DFT results

Task: estimate the DFT (PBE) result for zinc-blende GaN (F-43m) (+3% [111] uniaxial strain, lateral dimensions fixed).
Answer: E(ε) − E(0) 11.40 meV/atom and axial stress under uniaxial loading (tensile positive) 10.24 GPa

Task: estimate the PET-OMAD-S (machine-learned potential) result for monoclinic ordered W0.375Mo0.625 (C2) (-1.2% biaxial strain parallel to (001)).
Answer: E(ε) − E(0) 5.767 meV/atom and average of the two in-plane principal stresses (tension taken as positive) -4.955 GPa

Task: estimate the DFT (PBE) result for Na2In2GeS6 (Cc) (+0.75% uniaxial strain along [100]).
Answer: E(ε) − E(0) 0.069 meV/atom and axial stress under uniaxial loading (tensile positive) 0.151 GPa

Task: estimate the PET-OMat-S (machine-learned potential) result for orthorhombic ordered InP0.25As0.75 (Pmm2) (+1.2% biaxial strain parallel to (001)).
Answer: E(ε) − E(0) 1.821 meV/atom and average of the two in-plane principal stresses (tension taken as positive) 0.836 GPa

Task: estimate the PET-MAD-S 1.6+D3(BJ) (machine-learned potential) result for trigonal ordered MoS1.25Se0.75 (P3m1) (-1% biaxial strain parallel to (0001)).
Answer: E(ε) − E(0) 3.019 meV/atom and average of the two in-plane principal stresses (tension taken as positive) -2.626 GPa

Task: estimate the DFT (PBEsol) result for Pb2SnSeTe2 (Cm) (-0.75% biaxial strain in the (100) plane).
Answer: E(ε) − E(0) 0.690 meV/atom and average of the two in-plane principal stresses (tension taken as positive) -0.468 GPa

Q: What does rigid-ion Morse (force field) give for cubic ordered Mg0.75Zn0.25O (P-43m) (-1% biaxial strain parallel to (001))?
A: The E(ε) − E(0) is 0.511 meV/atom and the average of the two in-plane principal stresses (tension taken as positive) is -0.699 GPa.

Task: estimate the rigid-ion Morse (force field) result for monoclinic ordered Sn0.5Ge0.5O2 (P2_1/c) (-1.6% biaxial strain parallel to (001)).
Answer: E(ε) − E(0) 9.182 meV/atom and average of the two in-plane principal stresses (tension taken as positive) -9.505 GPa

Q: What does PET-OMat-S (machine-learned potential) give for CuAu-type CuInSe2 (uniaxial [001] strain of +2%)?
A: The E(ε) − E(0) is 1.122 meV/atom and the axial stress under uniaxial loading (tensile positive) is 0.718 GPa.

Task: estimate the MACE-MPA-0 (machine-learned potential) result for GaP (+2.4% biaxial strain parallel to (001)).
Answer: E(ε) − E(0) 8.860 meV/atom and average of the two in-plane principal stresses (tension taken as positive) 2.806 GPa

Task: estimate the PET-OMAD-S (machine-learned potential) result for Ga4SbAs3 (P-43m) (+3% uniaxial strain along [110], other dimensions held).
Answer: E(ε) − E(0) 7.310 meV/atom and axial stress under uniaxial loading (tensile positive) 3.127 GPa

Q: What does SevenNet-0 (machine-learned potential) give for triclinic ScInSiGeO7 (P1) (-1.2% biaxial strain parallel to (001))?
A: The E(ε) − E(0) is 2.261 meV/atom and the average of the two in-plane principal stresses (tension taken as positive) is -2.406 GPa.